First-principles data

Formula & Case & Theory & Remark & Threshold defect concentration (lowering the lattice thermal conductivity at 300 K by 10%) [cm⁻³] & Threshold defect concentration (lowering the lattice thermal conductivity at 300 K by 50%) [cm⁻³] \\
\hline
4H-SiC & Mn-on-C substitution, 4H polytype, quasi-cubic (k) C site, charge +1, 2 unpaired electrons, Mn relaxed off the site, like an interstitial beside a vacancy, no free-carrier scattering, averaged over directions & HSE06 (partly with r2SCAN force constants) + T-matrix and Boltzmann transport & the same calculation in r2SCAN missed its lab check on dopants that give free carriers; the defect's scattering is probably a little low; leaves out scattering by the defect's spin or reorientation; from a small supercell, whose images affect the defect strongly & 1.5e+18 & 3.3e+19 \\